First-principles data

1. BiTl$_2$RbBr$_6$ (R3, rhombohedral): r2SCAN+rVV10 computed least direct gap 3.49 eV, computed band gap with spin-orbit coupling 2.53 eV
2. C8H13NO3 (P-1): r2SCAN+rVV10 computed least direct gap 4.52 eV